We ran PBEsol on Sr2Mg2SiSn (P21/m) and found that its formation enthalpy is -0.51 eV/atom.

When Pd3NiGe4 (Pm) is calculated with MACE-MPA-0 (machine-learned potential), the formation enthalpy is -0.40 eV/atom.

We ran MS-B86bl on ThNI (P4/nmm) (remark: doubtful: it includes the strain energy of another functional's geometry) and found that its formation enthalpy is -1.69 eV/atom.

When FeCoPtMn5 (Pmm2) is calculated with PBEsol (remark: doubtful), the formation enthalpy is -0.12 eV/atom.

We ran BLYP on Cu3NbSe4 (I-42m) (remark: doubtful: it includes the strain energy of another functional's geometry) and found that its formation enthalpy is -0.42 eV/atom.

When VRuMn2 (P4/mmm) is calculated with TM (remark: not the ground state; doubtful), the formation enthalpy is -0.02 eV/atom.

When MnPtSeS3 (Cm) is calculated with r2SCAN+rVV10 (remark: doubtful: it includes the strain energy of another functional's geometry), the formation enthalpy is -0.62 eV/atom.

When Cu3AsSe4 (P-43m) is calculated with MS2 (remark: doubtful: it includes the strain energy of another functional's geometry), the formation enthalpy is -0.07 eV/atom. When Cu3AsSe4 (I-42m) is measured, the formation enthalpy is -157.2 kJ/mol (298 K, EMF).

We ran PET-MAD-S 1.6 (machine-learned potential) on PdAuAl2 (Fm-3m) and found that its formation enthalpy is -0.56 eV/atom.

When FeCu2Zn (P4/mmm) is calculated with PBEsol (remark: doubtful), the formation enthalpy is 0.04 eV/atom.

We ran PET-OMat-S (machine-learned potential) on Ba3Pd2Cd2 (Immm) and found that its formation enthalpy is -0.44 eV/atom.

When BaTaRhO6 (P312) is calculated with PBEsol, the formation enthalpy is -2.12 eV/atom.

When V6PtAl (Pm-3) is calculated with BLYP (remark: doubtful: it includes the strain energy of another functional's geometry), the formation enthalpy is -0.29 eV/atom.

We ran PBEsol on Sn2ZrO4 (P42/mbc) and found that its formation enthalpy is -2.20 eV/atom.

We ran r2SCAN on TaW4MoP6 (P3m1) and found that its formation enthalpy is 0.11 eV/atom.

When ZrSnMoO6 (Cm) is calculated with PBEsol, the formation enthalpy is -2.28 eV/atom.